DFT results

## tetragonal Al2CoIr2MnTi2 in P-4m2, No. 115, Fe dopant on a Mn site, substitution level 1/4
DFT (r2SCAN) results
remark: doubtful
a-axis length: 4.236 Å
lattice constant c: 5.976 Å
mean distance between the dopant and its 8 nearest neighbours: 2.582 Å
ΔV_atom/V_atom: -0.297 %

## monoclinic Co3NiP4 in Pm, No. 6
DFT (r2SCAN) results
near-Fermi-level density of states (DOS, window half-width ≈ 0.4 eV): 0.513 states/eV per atom

## orthorhombic Ti3W4 in Fmm2, No. 42
PET-OMat-S (machine-learned potential) results
formation energy from the elements: 0.00 eV per atom

## Ir2RhAl8 in Immm
DFT (r2SCAN) results
theoretical E_g: 0.00 eV

## C15 Co2Nb, W dopant on a Nb site, substitution level 1/8
DFT (r2SCAN) results
near-Fermi-level density of states (DOS, window half-width ≈ 0.4 eV): 1.450 states/eV per atom

## orthorhombic CoCuGaO4 in Imma, No. 74, Mn dopant on a Co site, substitution level 1/4
DFT-LDA results
remark: not the ground state
near-Fermi-level density of states (DOS, window half-width ≈ 0.4 eV): 0.627 states/eV per atom
spin polarisation of the electronic states near the Fermi level: -4.39 %
total spin moment m_s of the cell: 11.75 μ_B
largest atomic spin magnetic moment: 3.775 μ_B

## orthorhombic CrAs2 (chromium diarsenide) in Pnn2, No. 34
vdW-DF2 results
largest atomic spin magnetic moment: 2.262 μ_B

## trigonal ClSbSe in P3m1, No. 156, two-dimensional crystal, 4L
rVV10 results
theoretical E_g: 0.00 eV

## orthorhombic AgBa2Pd3Zn4 in C222, No. 21
SevenNet-0 (machine-learned potential) results
formation energy from the elements: -0.46 eV per atom

## orthorhombic SSeTeZn3 in Imm2, No. 44
OFR2 results
m_e*: 0.12 m_e

## Cu2HgSiSSe3 in Cm, (010) surface, 8.0 Å film
HISS results
theoretical E_g: 2.39 eV

## monoclinic Ag4Al3 in C2/m, No. 12, (0 0 1)-oriented surface, 13.0 Å thick layer
DFT (PBEsol) results
theoretical E_g: 0.00 eV

## TaAlB in Cmcm, (100) surface, 8.2 Å film
hybrid DFT (HSE06) results
remark: doubtful: it includes the strain energy of another functional's geometry
γ_surf: 3.19 J/m^2

## BaSr5O6 in C2/m, (010) surface, 16.5 Å film
hybrid DFT (HSE06) results
valence band maximum below the vacuum level: 3.81 eV

## orthorhombic MgSiO3 (magnesium metasilicate) in Imm2, No. 44, F dopant on an O site (site 1 of 4), substitution level 1/18
DFT (r2SCAN) results
substitution energy E_sub: 3.23 eV

## orthorhombic HfRuSi in Pnma, No. 62
r2SCAN+D3(BJ)-ATM results
theoretical E_g: 0.00 eV

## Sr3SeF3 in R-3, Cl substituting for F, 1 in 12
B3LYP results
theoretical largest gap near E_F: 2.353 eV
theoretical highest occupied to lowest unoccupied eigenvalue gap: 1.843 eV

## SnGeSi4 in I-4m2, Sb substituting for Sn, 1 in 5
DFT (r2SCAN) results
a-axis length: 3.986 Å
lattice constant c: 17.11 Å
mean distance between the dopant and its 4 nearest neighbours: 2.586 Å
ΔV_atom/V_atom: -0.291 %

## cubic LaMgNi4 in F-43m, No. 216
AM05 results
near-Fermi-level density of states (DOS, window half-width ≈ 0.4 eV): 0.893 states/eV per atom

## orthorhombic ordered In0.125Ga0.875Sb in Fmm2, No. 42
PET-OMat-S (machine-learned potential) results
formation energy from the elements: -0.13 eV per atom

## rutile tin(IV) oxide, Pt dopant on a Sn site, substitution level 1/8
DFT (PBEsol) results
substitution energy E_sub: 3.74 eV

## monoclinic In3Pd6Sn5 in Cm, No. 8
DFT (PBEsol) results
near-Fermi-level density of states (DOS, window half-width ≈ 0.4 eV): 0.363 states/eV per atom
mixing enthalpy with respect to C2/m Pd3In4 and C2/m Pd3Sn4: -17.11 meV/atom

## SrAg2Te2 in P-3m1, (11-20) surface, 9.3 Å film
DFT (r2SCAN) results
valence band maximum below the vacuum level: 4.61 eV

## Cs2F6TlV, (110)-cut slab, t ≈ 13 Å, outermost F atoms replaced with Br
DFT (PBEsol) results
theoretical E_g: 0.00 eV